{"formula": "hydroxylated monoclinic HfO2(-111) surface carrying 2.3 terminal and 2.3 bridging OH per nm², modified by F substitution of OH at 3.1 per nm²", "case": "recoil ejection of HfF from the surface, E_recoil = 22.6 eV applied to HfF as a whole along the outward surface normal, 5 Hf-O and 1 Hf-F surface bonds, Hf 1.85 Å below the topmost atom, 1.31 nm² cell, 0 K, single trajectory, desorbing fragment = kicked atoms and any ligands dragged along, minus those lost", "xc": "r2SCAN molecular dynamics", "remark": "may be off, as the trajectory didn't conserve energy well", "retarding force on the leaving fragment at 11.8 fs [eV/Å]": 4.86, "retarding force on the leaving fragment at 22.3 fs [eV/Å]": 6.18, "retarding force on the leaving fragment at 35.8 fs [eV/Å]": 7.08, "retarding force on the leaving fragment at 49.3 fs [eV/Å]": 8.02, "retarding force on the leaving fragment at 65.8 fs [eV/Å]": 7.07, "retarding force on the leaving fragment at 86.8 fs [eV/Å]": 4.36}